First-principles data

the aqueous species Ni(C$_{6}$H$_{4}$O$_{2}$)$_{2}$(H$_{2}$O)$_{2}$²⁻ (octahedral, triplet, ligand bound by 4 phenolic O; ligand, in any protonation state: catecholate) was studied in B3LYP-D4/C-PCM with 12 explicit outer waters, where its mean bond length from Ni to the ligand's phenolic O equals 2.071 Å, its average Ni–OH₂ bond length equals 2.156 Å, its no. of H-bonds donated to outer H₂O equals 4 and its H-bond count with outer waters (solute as acceptor) equals 8.
Within B3LYP-D4/C-PCM with 12 explicit outer waters, [Ni(C$_{6}$H$_{4}$O$_{2}$)(H$_{2}$O)$_{4}$] in aqueous solution (octahedral, triplet, ligand bound by 2 phenolic O; ligand, in any protonation state: catecholate) is found to have a mean bond length from Ni to the ligand's phenolic O of 2.046 Å, an average Ni–OH₂ bond length of 2.134 Å, a no. of H-bonds donated to outer H₂O of 8 and a H-bond count with outer waters (solute as acceptor) of 8.